DFT results

gas-phase reaction AuMe(CO) → AuMe + CO by a collision-limit estimate on ωB97M-V//PBE0-D3(BJ) (remark: not checked against measurements) => upper limit of log10 k∞ (k∞ in s⁻¹) at 200 °C 2.7, upper limit of log10 k∞ (k∞ in s⁻¹) at 300 °C 5.2, upper limit of log10 k∞ (k∞ in s⁻¹) at 400 °C 7.0
monoclinic ZrO2 [P21/c], vacancy of Zr, net spin 0 μB at charge 0 and 1 μB at charge -1 by HISS (remark: a lower electronic state was found; such values missed their lab check) => reorganisation energy λ for q = 0, starting at the q = -1 equilibrium geometry 2.85 eV
amorphous In-Zn oxide (In:Zn = 1:1), In atom (bonded to 6 O; 3.73 Å from the defect) at an O vacancy holding one H (charge +1; as H on metal; the missing O was bonded to 4 In; nearest metals In at 2.1 Å, In at 2.1 Å, In at 2.4 Å, In at 2.5 Å and In at 3.6 Å) by r²SCAN (remark: not checked against measurements; a learned potential made the glass; without the cell's charged background, about 0.2 eV higher per unit of positive charge; with the core hole its sign may differ) => In 1s XPS binding energy shift (initial-state approximation) referenced to the mean of all In sites in the defect-free film 0.11 eV, In 1s BE shift (initial state only, same atom, defective minus pristine) 0.08 eV
SiN(C(CH3)(NCH3))(CH3) adsorbed on Sc/Si-terminated ScSi(010) (axes c < a < b) by rev-vdW-DF2 (remark: this method missed its lab check; the program warned about an electronic state) => E_form using CH₄, NH₃, SiH₄ and H₂ gases as references 2.45 eV